With HSE06 with spin–orbit coupling, we obtain for hole carriers in Ba3B2N4 (No. 19) (remark: The holes are so heavy that they may hop rather than move in bands, which the calculation assumes) a maximum S²σ/τ at 300 K of 9.3 ×10¹⁰ W/(m K² s), a maximum S²σ/τ at 600 K of 11 ×10¹⁰ W/(m K² s) and a maximum S²σ/τ at 900 K of 11 ×10¹⁰ W/(m K² s).

Calculations on hole carriers in SnAg2TeS2 (No. 36) with r2SCAN with spin–orbit coupling (remark: The undoped crystal's own electrons and holes change the coefficient by 10 μV/K or more up to 10¹⁸ per cm³ at 600 K and up to 10¹⁹ at 900 K, and the second set's often at heavier doping and lower temperature too. Those values, of which some even have their sign reversed, hang on the gap, and on giving electrons and holes the same relaxation time. r2SCAN usually makes a gap too narrow. HSE06 gives these bands a gap of 1.06 eV) yield a peak thermoelectric power factor per relaxation time at 300 K for a thermopower magnitude of 100 μV/K or more of 11 ×10¹⁰ W/(m K² s).

With HSE06 with spin–orbit coupling, we obtain for hole carriers in alpha-CrCdO4 a maximum S²σ/τ at 300 K of 6.4 ×10¹⁰ W/(m K² s), a maximum S²σ/τ at 600 K of 21 ×10¹⁰ W/(m K² s) and a maximum S²σ/τ at 900 K of 34 ×10¹⁰ W/(m K² s).

Calculations on hole carriers in Sr6TeSe2S3 (No. 12) with HSE06 with spin–orbit coupling yield a maximum S²σ/τ at 300 K of 4.5 ×10¹⁰ W/(m K² s), a maximum S²σ/τ at 600 K of 10 ×10¹⁰ W/(m K² s) and a maximum S²σ/τ at 900 K of 15 ×10¹⁰ W/(m K² s).

With r2SCAN with spin–orbit coupling, we obtain for hole carriers in AlZnPSe (No. 160) a maximum S²σ/τ at 300 K of 13 ×10¹⁰ W/(m K² s), a maximum S²σ/τ at 600 K of 42 ×10¹⁰ W/(m K² s) and a maximum S²σ/τ at 900 K of 77 ×10¹⁰ W/(m K² s).

With HSE06 with spin–orbit coupling, we obtain for electrons in Ba3Nb2O2(PO4)4 (P-1) (remark: The electrons are so heavy that they may hop rather than move in bands, which the calculation assumes) a maximum S²σ/τ at 300 K of 5.8 ×10¹⁰ W/(m K² s), a maximum S²σ/τ at 600 K of 4.4 ×10¹⁰ W/(m K² s) and a maximum S²σ/τ at 900 K of 3.3 ×10¹⁰ W/(m K² s).

With r2SCAN with spin–orbit coupling, we obtain for holes in Zn2AlO2N (Cmc21) a maximum S²σ/τ at 300 K of 13 ×10¹⁰ W/(m K² s), a maximum S²σ/τ at 600 K of 34 ×10¹⁰ W/(m K² s) and a maximum S²σ/τ at 900 K of 44 ×10¹⁰ W/(m K² s).

Calculations on electrons in the conduction band of hexagonal WSi2 (No. 180) with HSE06 with spin–orbit coupling yield a peak thermoelectric power factor per relaxation time at 300 K for a thermopower magnitude of 100 μV/K or more of 19 ×10¹⁰ W/(m K² s).

Calculations on electrons in the conduction band of YBa4SbO8 (No. 65) with r2SCAN with spin–orbit coupling yield a maximum S²σ/τ at 300 K of 3.2 ×10¹⁰ W/(m K² s), a maximum S²σ/τ at 600 K of 8.8 ×10¹⁰ W/(m K² s) and a maximum S²σ/τ at 900 K of 16 ×10¹⁰ W/(m K² s).

Calculations on hole carriers in MoMg3N4 (No. 12) with r2SCAN with spin–orbit coupling yield a maximum S²σ/τ at 300 K of 4.6 ×10¹⁰ W/(m K² s), a maximum S²σ/τ at 600 K of 12 ×10¹⁰ W/(m K² s) and a maximum S²σ/τ at 900 K of 21 ×10¹⁰ W/(m K² s).

Calculations on electrons in NaDySe2 (R-3m) with r2SCAN with spin–orbit coupling yield a maximum S²σ/τ at 300 K of 12 ×10¹⁰ W/(m K² s), a maximum S²σ/τ at 600 K of 34 ×10¹⁰ W/(m K² s) and a maximum S²σ/τ at 900 K of 62 ×10¹⁰ W/(m K² s).

Calculations on holes in Na2Ga2GeS6 (Fdd2) with HSE06 with spin–orbit coupling yield a maximum S²σ/τ at 300 K of 5.0 ×10¹⁰ W/(m K² s), a maximum S²σ/τ at 600 K of 8.8 ×10¹⁰ W/(m K² s) and a maximum S²σ/τ at 900 K of 11 ×10¹⁰ W/(m K² s).

Calculations on hole carriers in ZnB4O7 (No. 63) with r2SCAN with spin–orbit coupling yield a maximum S²σ/τ at 300 K of 9.9 ×10¹⁰ W/(m K² s), a maximum S²σ/τ at 600 K of 23 ×10¹⁰ W/(m K² s) and a maximum S²σ/τ at 900 K of 33 ×10¹⁰ W/(m K² s).

With r2SCAN with spin–orbit coupling, we obtain for electrons in the conduction band of In8PtO8 (No. 225) a maximum S²σ/τ at 300 K of 1.4 ×10¹⁰ W/(m K² s), a maximum S²σ/τ at 600 K of 3.9 ×10¹⁰ W/(m K² s) and a maximum S²σ/τ at 900 K of 7.0 ×10¹⁰ W/(m K² s).

With r2SCAN with spin–orbit coupling, we obtain for electrons in the conduction band of SnAgY (No. 186) (remark: The undoped crystal's own electrons and holes change the coefficient by 10 μV/K or more up to 10²¹ per cm³ at 300 K, up to 10²¹ at 600 K and up to 10²¹ at 900 K, and the second set's often at heavier doping and lower temperature too. Those values hang on the overlap, and on giving electrons and holes the same relaxation time. r2SCAN can close a real gap. HSE06 gives these bands no gap) a maximum S²σ/τ at 300 K of 2.0 ×10¹⁰ W/(m K² s), a maximum S²σ/τ at 600 K of 7.4 ×10¹⁰ W/(m K² s) and a maximum S²σ/τ at 900 K of 13 ×10¹⁰ W/(m K² s).

With HSE06 with spin–orbit coupling, we obtain for hole carriers in Zn4Se3S (No. 160) a peak thermoelectric power factor per relaxation time at 600 K for a thermopower magnitude of 100 μV/K or more of 12 ×10¹⁰ W/(m K² s).

With r2SCAN with spin–orbit coupling, we obtain for electrons in the conduction band of OsGe2 (No. 12) (remark: The undoped crystal's own electrons and holes change the coefficient by 10 μV/K or more up to 10²⁰ per cm³ at 300 K, up to 10²⁰ at 600 K and up to 10²¹ at 900 K, and the second set's often at heavier doping and lower temperature too. Those values, of which some even have their sign reversed, hang on the overlap, and on giving electrons and holes the same relaxation time. HSE06 gives these bands a gap of 0.22 eV) a maximum S²σ/τ at 300 K of 7.6 ×10¹⁰ W/(m K² s), a maximum S²σ/τ at 600 K of 24 ×10¹⁰ W/(m K² s) and a maximum S²σ/τ at 900 K of 30 ×10¹⁰ W/(m K² s).

With r2SCAN with spin–orbit coupling, we obtain for electrons in LiNO3 (R-3c) a maximum S²σ/τ at 300 K of 12 ×10¹⁰ W/(m K² s), a maximum S²σ/τ at 600 K of 25 ×10¹⁰ W/(m K² s) and a maximum S²σ/τ at 900 K of 32 ×10¹⁰ W/(m K² s).

With HSE06 with spin–orbit coupling, we obtain for holes in CaAuBi (F-43m) a maximum S²σ/τ at 300 K of 0.83 ×10¹⁰ W/(m K² s), a maximum S²σ/τ at 600 K of 3.1 ×10¹⁰ W/(m K² s) and a maximum S²σ/τ at 900 K of 6.7 ×10¹⁰ W/(m K² s).

With HSE06 with spin–orbit coupling, we obtain for hole carriers in CaBaSiS4 (No. 11) a maximum S²σ/τ at 300 K of 9.5 ×10¹⁰ W/(m K² s), a maximum S²σ/τ at 600 K of 19 ×10¹⁰ W/(m K² s) and a maximum S²σ/τ at 900 K of 29 ×10¹⁰ W/(m K² s).

With r2SCAN with spin–orbit coupling, we obtain for electrons in the conduction band of CdAg2SiTe3Se (No. 8) (remark: The undoped crystal's own electrons and holes change the coefficient by 10 μV/K or more up to 10¹⁸ per cm³ at 900 K, and the second set's often at heavier doping and lower temperature too. Those values hang on the gap, and on giving electrons and holes the same relaxation time. r2SCAN usually makes a gap too narrow. HSE06 gives these bands a gap of 1.01 eV) a maximum S²σ/τ at 300 K of 3.1 ×10¹⁰ W/(m K² s), a maximum S²σ/τ at 600 K of 12 ×10¹⁰ W/(m K² s) and a maximum S²σ/τ at 900 K of 24 ×10¹⁰ W/(m K² s).

Calculations on holes in AlPO4 (P21) with HSE06 with spin–orbit coupling yield a maximum S²σ/τ at 300 K of 13 ×10¹⁰ W/(m K² s), a maximum S²σ/τ at 600 K of 25 ×10¹⁰ W/(m K² s) and a maximum S²σ/τ at 900 K of 29 ×10¹⁰ W/(m K² s).

With r2SCAN with spin–orbit coupling, we obtain for electrons in Hg2Ge2As3P (C2) (remark: The undoped crystal's own electrons and holes change the coefficient by 10 μV/K or more up to 10¹⁸ per cm³ at 300 K, up to 10¹⁹ at 600 K and up to 10¹⁹ at 900 K, and the second set's often at heavier doping and lower temperature too. Those values hang on the gap, and on giving electrons and holes the same relaxation time. r2SCAN usually makes a gap too narrow. HSE06 gives these bands a gap of 0.04 eV) a maximum S²σ/τ at 300 K of 4.8 ×10¹⁰ W/(m K² s), a maximum S²σ/τ at 600 K of 20 ×10¹⁰ W/(m K² s) and a maximum S²σ/τ at 900 K of 45 ×10¹⁰ W/(m K² s).

Calculations on holes in Mg2TiGeN4 (Pmn21) with HSE06 with spin–orbit coupling yield a peak thermoelectric power factor per relaxation time at 300 K for a thermopower magnitude of 100 μV/K or more of 11 ×10¹⁰ W/(m K² s).

Calculations on hole carriers in SnBeAg2Se4 (No. 82) with r2SCAN with spin–orbit coupling (remark: The undoped crystal's own electrons and holes change the coefficient by 10 μV/K or more up to 10¹⁸ per cm³ at 900 K, and the second set's often at heavier doping and lower temperature too. Those values hang on the gap, and on giving electrons and holes the same relaxation time. r2SCAN usually makes a gap too narrow. HSE06 gives these bands a gap of 1.39 eV) yield a maximum S²σ/τ at 300 K of 19 ×10¹⁰ W/(m K² s), a maximum S²σ/τ at 600 K of 41 ×10¹⁰ W/(m K² s) and a maximum S²σ/τ at 900 K of 53 ×10¹⁰ W/(m K² s).

With r2SCAN with spin–orbit coupling, we obtain for electrons in the conduction band of Zr3Sr4O10 (No. 139) a maximum S²σ/τ at 300 K of 6.2 ×10¹⁰ W/(m K² s), a maximum S²σ/τ at 600 K of 15 ×10¹⁰ W/(m K² s) and a maximum S²σ/τ at 900 K of 29 ×10¹⁰ W/(m K² s).

With r2SCAN with spin–orbit coupling, we obtain for hole carriers in Sb2AsS2 (No. 12) (remark: The undoped crystal's own electrons and holes change the coefficient by 10 μV/K or more up to 10¹⁸ per cm³ at 600 K and up to 10¹⁹ at 900 K, and the second set's often at heavier doping and lower temperature too. Those values, of which some even have their sign reversed, hang on the gap, and on giving electrons and holes the same relaxation time. r2SCAN usually makes a gap too narrow. HSE06 gives these bands a gap of 0.59 eV) a maximum S²σ/τ at 300 K of 2.7 ×10¹⁰ W/(m K² s), a maximum S²σ/τ at 600 K of 7.5 ×10¹⁰ W/(m K² s) and a maximum S²σ/τ at 900 K of 14 ×10¹⁰ W/(m K² s).

Calculations on electrons in the conduction band of chalcopyrite SnZnP2 with HSE06 with spin–orbit coupling yield a maximum S²σ/τ at 300 K of 24 ×10¹⁰ W/(m K² s), a maximum S²σ/τ at 600 K of 76 ×10¹⁰ W/(m K² s) and a maximum S²σ/τ at 900 K of 130 ×10¹⁰ W/(m K² s).

Calculations on electrons in SrCuSbOSe2 (P21/m) with HSE06 with spin–orbit coupling yield a maximum S²σ/τ at 300 K of 12 ×10¹⁰ W/(m K² s), a maximum S²σ/τ at 600 K of 24 ×10¹⁰ W/(m K² s) and a maximum S²σ/τ at 900 K of 35 ×10¹⁰ W/(m K² s).

Calculations on electrons in the conduction band of MgCaGe2O6 (No. 15) with r2SCAN with spin–orbit coupling yield a maximum S²σ/τ at 300 K of 2.6 ×10¹⁰ W/(m K² s), a maximum S²σ/τ at 600 K of 7.2 ×10¹⁰ W/(m K² s) and a maximum S²σ/τ at 900 K of 13 ×10¹⁰ W/(m K² s).

With r2SCAN with spin–orbit coupling, we obtain for electrons in the conduction band of clinopyroxene ZnCaGe2O6 (No. 15) a maximum S²σ/τ at 300 K of 2.5 ×10¹⁰ W/(m K² s), a maximum S²σ/τ at 600 K of 6.8 ×10¹⁰ W/(m K² s) and a maximum S²σ/τ at 900 K of 12 ×10¹⁰ W/(m K² s).

With HSE06 with spin–orbit coupling, we obtain for hole carriers in HgAg2GeS4 (No. 121) a peak thermoelectric power factor per relaxation time at 300 K for a thermopower magnitude of 100 μV/K or more of 20 ×10¹⁰ W/(m K² s).